Computed values

We ran DFT-r2SCAN on L10 VRh(100) and found that its work function is 4.1 eV.

When YOsAl (Imma, #74) is calculated with DFT-r2SCAN, the density is 9.24 g/cm³, the energy above competing phases is 54 meV/atom, the cohesive energy is 5.78 eV/atom and the states at Fermi level is 0.86 per eV per atom.